First-principles data

AM05 run on MgLaPtGe2 (I-4m2), neutral La-on-Mg antisite, 25-atom cell, from the pure elements (remark: doubtful: it includes the strain energy of another functional's geometry) finished: defect formation enthalpy ΔH_f = 1.1 eV